Computed values

wurtzite AlAs, substitutional Ge on the As site (Ge_As) by r2SCAN, against HSE06's band edges -> germanium acceptor ionization energy 0.26 eV, deepest defect energy level (above the VBM or below the CBM, whichever is closer) 0.26 eV